Formula, Space group, System, Theory, Remark, Result
tungstenite (WS2), P63/mmc, "(Cl_S + H_i) complex, 2H polytype, at the measured lattice, charge 0, atom: Cl with 2 W at 2.54 Å and 6 S at 2.81 to 3.24 Å, part of the defect", r2SCAN ΔSCF, "such values missed their lab check, which had only other elements", "Cl 2p binding energy minus that of chlorine substituting for sulfur in charge state +1 -2.17 eV; initial-state term of ΔE_B(Cl 2p) (reference: Cl on the S site, defect charge +1) -2.09 eV; final-state screening term in ΔE_B(Cl 2p) relative to Cl_S(q = +1) -0.08 eV"
baddeleyite (ZrO2), -, "(Cl_O + F_i) complex, charge +2, on the O site with 3 Zr at 2.05 to 2.16 Å, atom: Cl with 2 O at 1.78 to 2.05 Å and 5 Zr at 2.47 to 3.23 Å, part of the defect", r2SCAN ΔSCF, "such values missed their lab check, which had only other elements", "Cl 2p binding energy minus that of chlorine substituting for oxygen in charge state +1 1.82 eV; initial-state term of ΔE_B(Cl 2p) (reference: Cl on the O site, defect charge +1) 2.20 eV; final-state screening term in ΔE_B(Cl 2p) relative to Cl_O(q = +1) -0.38 eV"
diamond cubic Si, Fd-3m, "(Te_Si + Cl_i) complex, charge +1, atom: Cl with 1 Si at 2.07 Å and 1 Te at 2.73 Å, part of the defect", PBEsol ΔSCF on r2SCAN geometries, "such values missed their lab check, which had only other elements; one k-point can split like atoms by about 0.3 eV", Cl 2p XPS chemical shift vs. interstitial Cl (q = +1) -1.08 eV
alpha-Al2O3, R-3c, "C on O's site next to Cl on O's site, charge +1, atom: Cl with 1 C at 1.99 Å, 3 Al at 2.16 to 2.27 Å and 1 O at 2.58 Å, part of the defect", r2SCAN ΔSCF, "such values missed their lab check, which had only other elements", "Cl 2p binding energy minus that of chlorine substituting for oxygen in charge state +1 0.48 eV; initial-state term of ΔE_B(Cl 2p) (reference: Cl on the O site, defect charge +1) 1.00 eV; final-state screening term in ΔE_B(Cl 2p) relative to Cl_O(q = +1) -0.52 eV"